Simulation summary

HSE gives RbGdF4 (space group P4/mmm) a calculated minimum direct energy gap of 8.48 eV. HSE gives orthorhombic La2CuO4 a calculated minimum direct energy gap of 3.48 eV. HSE gives K6MnS4 (space group P63mc) a calculated minimum direct energy gap of 2.80 eV. HSE predicts that beta-Mg2P2O7 (space group C2/m) has a calculated minimum direct energy gap of 7.75 eV and a calculated SOC-corrected band gap of 7.50 eV. r2SCAN+rVV10 gives CeAcUS6 (space group P-31c) a calculated minimum direct energy gap of 0.75 eV and a calculated SOC-corrected band gap of 0.54 eV. HSE predicts that LiPb2Br4Cl (space group C2/m) has a calculated minimum direct energy gap of 3.92 eV, a calculated SOC-corrected band gap of 3.11 eV and a calculated smallest same-k valence-to-conduction gap with SOC of 3.31 eV. HSE predicts that Ge4TeSe3 (space group R3m) has a calculated minimum direct energy gap of 0.38 eV, a calculated SOC-corrected band gap of 0.23 eV and a calculated smallest same-k valence-to-conduction gap with SOC of 0.29 eV. HSE predicts that Na2HgOCl2 (space group Cmcm) has a calculated minimum direct energy gap of 4.65 eV, a calculated SOC-corrected band gap of 4.46 eV and a calculated smallest same-k valence-to-conduction gap with SOC of 4.61 eV. r²SCAN gives AgCuF4 (space group C2/c) a calculated minimum direct energy gap of 0.47 eV. HSE predicts that BaCuGaP2 (space group C2/m) has a calculated minimum direct energy gap of 0.66 eV, a calculated SOC-corrected band gap of 0.50 eV and a calculated smallest same-k valence-to-conduction gap with SOC of 0.66 eV. HSE predicts that Rb4MnBr6 (space group R-3c) has a calculated minimum direct energy gap of 4.93 eV. HSE predicts that Na2SrOsCl8 (space group P2/m) has a calculated minimum direct energy gap of 1.89 eV.